| Formula | System | Theory | Remark | Mean defect-induced chemical shift of the silicon 2p binding energy (initial state, 2 atoms at 1.6 Å from the defect centre) [eV] | Mean defect-induced chemical shift of the silicon 2p binding energy (initial state, 3 atoms at 3.0 Å from the defect centre) [eV] | Mean defect-induced chemical shift of the silicon 2p binding energy (initial state, 2 atoms at 3.1 Å from the defect centre) [eV] | Si 2p ΔBE due to the defect (initial state, single atom, r = 3.2 Å from the defect centre) [eV] | Mean defect-induced chemical shift of the silicon 2p binding energy (initial state, 4 atoms at 3.8 Å from the defect centre) [eV] | Mean defect-induced chemical shift of the silicon 2p binding energy (initial state, 2 atoms at 4.0 Å from the defect centre) [eV] |
|---|---|---|---|---|---|---|---|---|---|
| Si(001)–SiO₂ interface | interstitial H (charge +1; 7.0 Å into the Si from the interface; nearest its centre are H at 0.0 Å, Si at 1.6 Å and Si at 1.6 Å) in a stack | PBEsol on HSE06 geometries | atoms' shifts narrowly missed their lab check; one small model of the interface | 0.94 | 0.38 | 0.39 | 0.39 | 0.33 | 0.33 |